Computed values

Cs-Rb-Au-Bi compound Cs2RbAu3Bi2 in No. 166
functional: r²SCAN+rVV10 shifted to the HSE06 gap
theoretical E_onset − Eg: 0.37 eV
threshold energy for direct absorption of 10 per micrometer: 1.96 eV
α_direct at λ = 589 nm: 21 per μm
photovoltaic efficiency limit of a 0.5 μm film from direct optical transitions: 19.4 %